r2SCAN+rVV10 predicts that Ti3NiN (space group I4/mcm) has a density of 5.58 g cm⁻³, an energy above the convex hull of competing phases of 65 meV per atom, an atomization energy per atom of 5.92 eV atom⁻¹ and a DOS at the Fermi level of 0.83 per eV per atom. r2SCAN+U gives LuTiO3 perovskite a formation enthalpy of -3.56 eV atom⁻¹. r2SCAN+rVV10 gives Ta2SiTe2 (space group R3m) a formation enthalpy of -0.25 eV atom⁻¹. r2SCAN+rVV10 gives Sr2CaCu2 (space group R-3m) (remark: the magnetic order is undecided) a magnetization M of 0.04 μB per atom. r2SCAN+rVV10 predicts that LiScPtSn (space group F-43m) has a formation enthalpy of -1.00 eV atom⁻¹. r2SCAN gives SrHg (space group Pm-3m) a density of 7.68 g cm⁻³, an energy above the convex hull of competing phases of -72 meV per atom and a DOS at the Fermi level of 0.60 per eV per atom. r2SCAN predicts that Li6AuZn (space group Fm-3m) has an average volume per atom of 15.9 Å^3/atom. r2SCAN predicts that NbTc2Ge (space group Cmcm) has a magnetization M of 0.00 μB per atom.